Formula	Space group	System	Theory	Remark	Result
Pd5Au2Sb	No. 12	neutral point defect V_Sb, supercell size: 32 atoms	DFT (r2SCAN)	doubtful: the average over energy may be far from the value at the Fermi level itself, and can even change the other way	density of states within about 0.4 eV of the Fermi level 0.616 states/eV per atom
Ca6VO8	Fm-3m	Y substituting for Ca, 1 in 12	DFT (r2SCAN)	-	spin polarisation near the Fermi level 100 %; net spin moment of the cell 3 μB; largest spin moment on one atom 1.405 μB
La3Pt4Ge2	C2/m	(001) surface, 16.5 Å film	hybrid DFT (HSE06)	-	work function 3.6 eV
ScInMnSe3	No. 63	(110)-oriented surface, 7.4-Å-thick slab	hybrid DFT (HSE06)	not the ground state	net magnetic moment 0.8 μB/atom
Sr2BaBN3	No. 123	-	hybrid DFT (HSE06)	-	calculated band gap 0.9 eV
YB4	No. 127	point defect Ga_B (site 1 of 3), 1 out of 32	PET-MAD-S 1.6 (machine-learned potential)	-	substitution energy 4.5 eV
MgHgZn4Te6	P3m1	-	DFT (PBEsol)	-	elastic constant C13 27.42 GPa; elastic constant C33 88.85 GPa; elastic constant C44 14.71 GPa; Poisson's ratio (Hill average) 0.321
MoSi2-type Ti2Pd	-	point defect Mn_Pd, 1 out of 9	DFT (PBEsol)	-	density of states within about 0.4 eV of the Fermi level 0.813 states/eV per atom
LaRhNiAl2	No. 129	-	DFT (r2SCAN)	-	density of states within about 0.2 eV of the Fermi level 0.581 states/eV per atom
Ta5Nb2Co6	No. 166	-	hybrid DFT (HSE06)	-	calculated band gap 0.0 eV
Rh5Pt7	No. 12	point defect Ir_Pt (next to 6 Pt and 6 Rh), 1 out of 21	DFT (r2SCAN)	-	substitution energy 0.1 eV
MgH4O2At2	No. 12	point defect N_O, 1 out of 8	DFT (PBEsol)	-	substitution energy 3.9 eV
PtAg5	-	film with its surfaces parallel to the (10-10) planes, ~13 Å thick ({11-20} of the parent hexagonal lattice)	GAM	-	density of states within about 0.2 eV of the Fermi level 0.273 states/eV per atom
Ba3Nb2SnO9	P-3m1	-	WC	doubtful: it includes the strain energy of another functional's geometry	energy of mixing from BaSnO3 and BaNbO3 in the Pm-3m structure 39.57 meV/atom
Mo5Si3	No. 15	point defect Ga_Si (next to 8 Mo and 2 Si), 1 out of 12	DFT (r2SCAN)	-	lattice constant a 10.84 Å; lattice constant b 9.665 Å; lattice constant c 4.897 Å; mean distance from the doped site to its 10 nearest neighbours 2.600 Å; change in volume per atom 0.562 %
SrCaMg4Ag2	No. 25	-	hybrid DFT (HSE06)	-	density of states within about 0.4 eV of the Fermi level 0.518 states/eV per atom